Computed values

Sn4Rh (110) (I4_1/acd, no. 142), 6.6 Å thin film by r²SCAN+D3(BJ)-ATM → electronic DOS in a window of about ±0.2 eV centered on the Fermi energy 0.543 states/eV per atom
Ge4Si11C (Pm), neutral Si vacancy (site 8 of 11), 32-atom cell by HSE → electronic DOS in a window of about ±0.4 eV centered on the Fermi energy 0.112 states/eV per atom
β-MoMgO4, point defect Au_Mg (site 2 of 2), 1 of 4 replaced by GGA-PBEsol → total magnetization of the cell 1 Bohr magnetons, maximum atom-resolved spin moment 0.466 Bohr magnetons
GaCuMn (10-10) (P6_3/mmc, no. 194), 10.6 Å thin film by BEEF-vdW → electronic DOS in a window of about ±0.2 eV centered on the Fermi energy 0.656 states/eV per atom, electron spin polarization in an energy window around EF -44.33 %, maximum atom-resolved spin moment 3.468 Bohr magnetons
AlWTa2 (P4/mmm, no. 123) by PET-MAD-S 1.6 (machine-learned potential) → VRH shear modulus G 77.51 GPa, modulus of elasticity (Hill average) 202.9 GPa, elastic tensor component C11 248.2 GPa, elastic tensor component C12 146.8 GPa, elastic tensor component C13 131.1 GPa, elastic tensor component C33 276.3 GPa
V2Ti2CN3 (R-3m, no. 166) by MACE-MPA-0 (machine-learned potential) (remark: without LO-TO splitting) → highest phonon wavenumber at q = 0 (without LO–TO splitting) 628 cm-1
Sc4CSe3 (I4/mmm, no. 139) by GGA-PBEsol → electronic DOS in a window of about ±0.4 eV centered on the Fermi energy 0.399 states/eV per atom, VRH shear modulus G 61.08 GPa, modulus of elasticity (Hill average) 151.0 GPa, elastic tensor component C11 237.7 GPa, elastic tensor component C12 31.39 GPa, elastic tensor component C13 37.18 GPa
ZnCdO2 (110) (Cmc2_1, no. 36), 9.1 Å thin film by BEEF-vdW (remark: doubtful: the cells may differ in a second way, such as a distortion that only some of them made, so their differences needn't come from the stated change) → electron affinity χ 5.20 eV